Simulation summary

We ran r2SCAN meta-GGA on PtSr<sub>3</sub>N<sub>2</sub>S<sub>2</sub> in P-1, No. 2 and found that its density is 4.89 g cm⁻³, its decomposition energy (negative if stable) is 199 meV atom⁻¹, its cohesive energy of the solid is 4.66 eV atom⁻¹ and its DOS at the Fermi level is 0.15 per eV per atom.

We ran r2SCAN meta-GGA on SiP<sub>2</sub>O<sub>7</sub> (silicon diphosphate) in C2/c, No. 15 and found that its density is 3.21 g cm⁻³, its decomposition energy (negative if stable) is 38 meV atom⁻¹ and its cohesive energy of the solid is 5.60 eV atom⁻¹. Measurements on SiP2O7 (AIII, monoclinic, P21/c) find a density of 3.046 g/cm³ (single crystal, X-ray density, X-ray diffraction).

When AlCa<sub>3</sub>As<sub>3</sub> in Cmce, No. 64 is calculated with r2SCAN meta-GGA, the density is 3.49 g cm⁻³, the decomposition energy (negative if stable) is 24 meV atom⁻¹ and the cohesive energy of the solid is 3.88 eV atom⁻¹.

When Co<sub>2</sub>NaSe<sub>2</sub> in I4/mmm, No. 139 is calculated with DFT (PBEsol), the density is 5.76 g cm⁻³, the decomposition energy (negative if stable) is 101 meV atom⁻¹ and the DOS at the Fermi level is 0.75 per eV per atom.

We ran r2SCAN meta-GGA on Zn<sub>2</sub>PbO<sub>4</sub> in Imma, No. 74 and found that its density is 7.77 g cm⁻³, its decomposition energy (negative if stable) is 27 meV atom⁻¹ and its cohesive energy of the solid is 3.77 eV atom⁻¹.

When Ni2TiO5 in P1 is calculated with r2SCAN+U, the density is 5.20 g cm⁻³ and the DOS at the Fermi level is 0.07 per eV per atom.

We ran r2SCAN+U+rVV10 on Ni<sub>2</sub>Bi<sub>2</sub>O<sub>5</sub> in P2<sub>1</sub>2<sub>1</sub>2, No. 18 and found that its density is 8.89 g cm⁻³ and its decomposition energy (negative if stable) is 119 meV atom⁻¹.

We ran r2SCAN meta-GGA on TiWF6 in P-1 and found that its density is 5.19 g cm⁻³, its decomposition energy (negative if stable) is 179 meV atom⁻¹ and its cohesive energy of the solid is 5.17 eV atom⁻¹.

We ran r2SCAN meta-GGA on brown phase BaNd₂CuO₅ and found that its density is 7.19 g cm⁻³ and its decomposition energy (negative if stable) is -25 meV atom⁻¹.

We ran r2SCAN+rVV10 on Sb<sub>2</sub>B<sub>3</sub>N<sub>3</sub>TeBr in P321, No. 150 and found that its density is 4.26 g cm⁻³, its decomposition energy (negative if stable) is 36 meV atom⁻¹ and its cohesive energy of the solid is 5.21 eV atom⁻¹.

We ran r2SCAN+rVV10 on Sn<sub>3</sub>PtO<sub>5</sub> in Cm, No. 8 and found that its density is 8.97 g cm⁻³, its decomposition energy (negative if stable) is 51 meV atom⁻¹, its cohesive energy of the solid is 5.08 eV atom⁻¹ and its DOS at the Fermi level is 0.08 per eV per atom.

We ran r2SCAN meta-GGA on Au<sub>2</sub>Sr<sub>3</sub>O<sub>4</sub> in P2<sub>1</sub>/c, No. 14 and found that its density is 7.16 g cm⁻³, its decomposition energy (negative if stable) is 92 meV atom⁻¹ and its cohesive energy of the solid is 4.63 eV atom⁻¹.